First-principles data

Q: What does PBE0-D3(BJ)//ωB97X-D3(BJ) give for dissociative electron capture by gaseous Co(CO)(NO)(N2) to form the Co(CO)(NO)⁻ anion and neutral N2 (remark: not checked against measurements)?
A: The reaction threshold energy from thermochemistry at 0 K is -0.88 eV.

Task: estimate the B2GP-PLYP-D3(BJ)//ωB97X-D3(BJ) result for the gas-phase dissociative ionization e⁻ + MeNHNH2 → NHMe + NH2⁺ + 2 e⁻ (parent molecule: methylhydrazine) (remark: this method's mean absolute error is over its lab check's limit).
Answer: reaction threshold energy from thermochemistry at 0 K 13.67 eV

Task: estimate the ωB97M-V//ωB97X-D3(BJ) result for the gas-phase dissociative electron attachment e⁻ + Al(NEtMe2) → Al⁻ + NEtMe2 (remark: not checked against measurements).
Answer: reaction threshold energy from thermochemistry at 0 K 0.26 eV

Q: What does B2GP-PLYP-D3(BJ)//ωB97X-D3(BJ) give for dissociative electron capture by gaseous RuI2 to give RuI⁻ and atomic iodine (remark: not checked against measurements)?
A: The reaction threshold energy from thermochemistry at 0 K is 1.17 eV.

Task: estimate the ωB97M-V//ωB97X-D3(BJ) result for dissociative electron capture by gaseous RhF(NH2) to give Rh(NH2)⁻ and atomic fluorine (remark: not checked against measurements; a ground state's spin is unsure; spin-contaminated).
Answer: reaction threshold energy from thermochemistry at 0 K 3.50 eV

Task: estimate the r²SCAN-D4//ωB97X-D3(BJ) result for dissociative electron capture by gaseous SiHF3 to give SiF3⁻ and atomic hydrogen (remark: not checked against measurements).
Answer: reaction threshold energy from thermochemistry at 0 K 1.88 eV

Q: What does ωB97M-V//ωB97X-D3(BJ) give for the gas-phase electron-impact dissociative ionization HSCH2CH2SH + e⁻ → HSCH2CH2S⁺ (rearranged) + H + 2e⁻ (parent molecule: 1,2-ethanedithiol) (remark: not checked against measurements)?
A: The reaction threshold energy from thermochemistry at 0 K is 10.33 eV.

Task: estimate the PBE0-D3(BJ)//ωB97X-D3(BJ) result for the gas-phase ion-pair formation e⁻ + MoO(Me-amd) → Mo(Me-amd)⁺ + O⁻ + e⁻ (Me-amd: N,N'-dimethylacetamidinato) (remark: not checked against measurements).
Answer: reaction threshold energy from thermochemistry at 0 K 10.78 eV

Q: What does B2GP-PLYP-D3(BJ)//ωB97X-D3(BJ) give for electron-impact ion-pair formation from gas-phase MoF3Cl3 giving MoF3Cl2⁺ and Cl⁻ (remark: not checked against measurements)?
A: The reaction threshold energy from thermochemistry at 0 K is 7.68 eV.

Q: What does r²SCAN-D4//ωB97X-D3(BJ) give for the gas-phase ion-pair formation e⁻ + InMe2(NCO) → InMe2⁺ + NCO⁻ + e⁻ (remark: not checked against measurements)?
A: The reaction threshold energy from thermochemistry at 0 K is 6.57 eV.

Task: estimate the r²SCAN-D4//ωB97X-D3(BJ) result for the gas-phase dissociative ionization e⁻ + SiH2(CF3) → SiH(CF3) + H⁺ + 2 e⁻ (remark: not checked against measurements).
Answer: reaction threshold energy from thermochemistry at 0 K 16.70 eV

Q: What does ωB97M-V//ωB97X-D3(BJ) give for the gas-phase dissociative electron attachment e⁻ + ZrCl3(OMe) → ZrCl3 + OCH3⁻ (remark: not checked against measurements)?
A: The reaction threshold energy from thermochemistry at 0 K is 3.48 eV.